DFT results

r2SCAN ΔSCF on r2SCAN+rVV10 geometries run on pristine Co(0001), surface Co atom (bonded to 9 Co, and to S of the adsorbate; 0.1 Å above the adsorbate-free surface's top heavy atom; one of 2 alike) beside intact adsorbed BuSH, 1.19 nm⁻² coverage (remark: its lab check passed, but had no case like this; at best metastable, as a reacted form is lower; about the mean of a spin-split line) finished: Co 2p3/2 relative binding energy (substrate line set to zero) = -0.10 eV, initial-state part of BE(Co 2p3/2) − BE(substrate Co 2p3/2) = -0.19 eV, final-state component of the Co 2p3/2 CLS (referenced to the substrate line) = 0.09 eV